Calculated properties

α-alumina (R-3c, #167), Ca incorporated on the Al sublattice, charge +1, spin 1, about C1 symmetry, nucleus: Al with 6 O at 1.85 to 1.97 Å, 1.87 Å from the atom with the most spin
functional: hybrid DFT (HSE06)
quadrupole coupling eQVzz/h of ²⁷Al: 1.14 MHz
field-gradient asymmetry η: 0.62
net spin on the atom (in its Voronoi cell): -0.004 electrons
net s spin on the atom (in its PAW sphere): -0.001 electrons
net p spin on the atom (in its PAW sphere): -0.003 electrons
net d spin on the atom (in its PAW sphere): -0.001 electrons

wurtzite AlN (P63mc), S on N's site next to a vacancy of Al, charge -1, spin 1/2, about C1 symmetry, nucleus: Al with 4 N at 1.87 to 1.89 Å, 1.89 Å from the atom with the most spin
functional: r2SCAN on HSE06 geometries
quadrupole coupling eQVzz/h of ²⁷Al: 4.26 MHz
net spin on the atom (in its Voronoi cell): 0.001 electrons